The (010) surface plane of GeSi2N4 (space group #11) (film 5.9 angstroms in thickness) was studied in HSE06@PBE, where its electron affinity equals 4.01 eV.
Within HSE06@PBE, the (10-10) surface plane of wurtzite aluminium phosphide (film 6.7 angstroms in thickness) is found to have an electron affinity of 3.68 eV.
Within DFT (PBE), a sheet of TaNbSe2S2I4 is found to have an electron affinity of 3.77 eV.
Within DFT (PBEsol), the (10-10) surface plane of alpha-quartz silicon dioxide (film 11.4 angstroms in thickness) is found to have an electron affinity of 4.82 eV. When SiO2 (amorphous) is measured, the electron affinity is 0.9 eV (298 K).
Within optB88-vdW, a sheet of Mg2CaCl6 (space group C2/m) (1 layer) is found to have an electron affinity of 2.89 eV.
Within r2SCAN meta-GGA, the (11-20) surface plane of ordered Cd0.5Mg0.5Te (space group #156) (film 7.0 angstroms in thickness) is found to have an electron affinity of 3.34 eV.
Within DFT (PBE), the (11-20) surface plane of In2AlAs3 (space group #156) (film 4.2 angstroms in thickness) is found to have an electron affinity of 3.59 eV.
The (010) surface of LiAgCo2O4 (space group C2/m) (5.7 Å film) was studied in DFT (PBE), where its electron affinity equals 4.22 eV.
The (11-20) surface plane of strontium cerate (space group #156) (film 3.9 angstroms in thickness) was studied in HSE06 hybrid DFT, where its electron affinity equals 1.66 eV.
The (11-20) surface plane of ordered Sc0.5In0.5N (space group #166) (film 6.6 angstroms in thickness) was studied in HSEsol, where its electron affinity equals 3.77 eV.
The (110) surface plane of cubic indium(III) nitride (film 5.3 angstroms in thickness) was studied in DFT-LDA, where its electron affinity equals 4.73 eV. Experimentally, InN (P63mc) has an electron affinity of 5.7 eV.
A sheet of BN (space group P-6m2) (2 layers) was studied in rev-vdW-DF2 (remark: doubtful), where its electron affinity equals 1.65 eV. Measurements on BN (cubic, F-43m) find an electron affinity of -0.3 eV.